According to rev-vdW-DF2, W(OH)F₄ on W(110) has a minimum W-W bond length between adsorbate and surface of 2.69 Å, a minimum bond length from adsorbed-species fluorine to surface tungsten of 2.18 Å, a minimum bond length from adsorbed-species oxygen to surface tungsten of 2.12 Å, a longest tungsten-fluorine bond length in the adsorbate of 2.03 Å, an internal W-O bond length of the adsorbate of 1.98 Å and an internal O-H bond length of the adsorbate of 0.97 Å.